DFT results

SrGa2Te4 in Cccm / G₀W₀@r²SCAN (with r²SCAN's spin-orbit coupling added) / calculated lowest direct energy gap at the G0W0 level including spin–orbit interaction 1.57 eV / calculated direct QP gap minus fundamental QP gap (G_0W_0, SOC included) 0.34 eV
chalcopyrite-type BeSiP2 / G₀W₀@r²SCAN / calculated lowest direct energy gap at the G0W0 level including spin–orbit interaction 2.12 eV / calculated direct QP gap minus fundamental QP gap (G_0W_0, SOC included) 0.00 eV
Zn2Sc3In5Sn2O18 in P3 / G₀W₀@r²SCAN (with r²SCAN's spin-orbit coupling added) / calculated lowest direct energy gap at the G0W0 level including spin–orbit interaction 4.31 eV / calculated direct QP gap minus fundamental QP gap (G_0W_0, SOC included) 0.03 eV
CdBeTe2 in I-42d / G₀W₀@r²SCAN (with r²SCAN's spin-orbit coupling added) / calculated lowest direct energy gap at the G0W0 level including spin–orbit interaction 2.77 eV / calculated direct QP gap minus fundamental QP gap (G_0W_0, SOC included) 0.00 eV
PbHf(BO3)2 in R-3 / G₀W₀@r²SCAN (with r²SCAN's spin-orbit coupling added) / calculated lowest direct energy gap at the G0W0 level including spin–orbit interaction 5.95 eV / calculated direct QP gap minus fundamental QP gap (G_0W_0, SOC included) 0.17 eV
AuGaO2 in R-3m / G₀W₀@r²SCAN (with r²SCAN's spin-orbit coupling added) / calculated lowest direct energy gap at the G0W0 level including spin–orbit interaction 2.74 eV / calculated direct QP gap minus fundamental QP gap (G_0W_0, SOC included) 1.69 eV
wurtzite-kesterite Ag2ZnSiS4 / G₀W₀@r²SCAN (with r²SCAN's spin-orbit coupling added) / calculated lowest direct energy gap at the G0W0 level including spin–orbit interaction 3.19 eV / calculated direct QP gap minus fundamental QP gap (G_0W_0, SOC included) 0.10 eV
Be2HfN2 in P6_3/mmc / G₀W₀@r²SCAN (with r²SCAN's spin-orbit coupling added) / calculated lowest direct energy gap at the G0W0 level including spin–orbit interaction 2.42 eV / calculated direct QP gap minus fundamental QP gap (G_0W_0, SOC included) 1.02 eV